DFT results

r2SCAN on r2SCAN+rVV10 geometries run on bare h-La2O3(0001), F atom (bonded to 3 La of the surface) of reacted SF6 (split into F4S (on La) and 2 × F (on La)), surface coverage 0.83 nm⁻² (remark: other products may be lower; a little less sure, as it converged slowly) finished: Bader charge of F (with the core hole, counting its charge) = -0.04 e, adsorbate's gain of Bader electrons with the core hole (which overstates the charge transfer) = 0.20
r2SCAN on r2SCAN+rVV10 geometries run on clean (001) face of HfO2 in the monoclinic phase, F atom (bonded to B, and to Hf of the surface; F-B 1.57 Å, F-surface Hf 2.08 Å) of intact adsorbed BF3, surface coverage 0.95 nm⁻² (remark: the surface is metastable, as it has a lower form; partly dissociated, with a bond stretched by over 18%; at best metastable, as a reacted form is lower; a bond of the surface opens) finished: Bader charge of F (ground state) = -0.81 e, Bader charge of F (with the core hole, counting its charge) = -0.03 e, adsorbate's gain of Bader electrons with the core hole (which overstates the charge transfer) = 0.20